Simulation summary

ωB97X-D3(BJ) run on gas-phase insertion pathway from AlH(CH3)2 + SiF2 to AlH(SiF2CH3)(CH3) finished: Al Hirshfeld charge (product) = 0.47 e, Si Hirshfeld charge (product) = 0.34 e
RPBE//rev-vdW-DF2 run on CH2C(CH2)CHO(ads) on Ru(10-11) (remark: the same calculation in rev-vdW-DF2 missed its lab check) finished: reaction energy to form it from the gases CH4, H2O and H2 = 4.66 eV